amorphous InGaZnO4, O atom (bonded to 2 In, 1 Ga and 1 Zn; 2.82 Å from the defect) at interstitial H (charge -1; as a hydroxyl; nearest metals Zn at 2.2 Å, Zn at 2.3 Å, Ga at 2.4 Å, In at 2.7 Å and In at 3.0 Å) by DFT-r2SCAN (remark: not checked against measurements; a learned potential made the glass; it may ionize in a larger cell; metals trap two of the electrons, and in HSE06 such forms are almost never as stable as charge +1; includes a lasting rearrangement of the glass; without the cell's charged background, about 0.2 eV higher per unit of positive charge; with the core hole its sign may differ) → initial-state ΔBE(O 1s) vs. the O mean in the defect-free film 0.46 eV, initial-state O 1s core-level shift (CLS) from the same atom's binding energy in the pristine structure 0.16 eV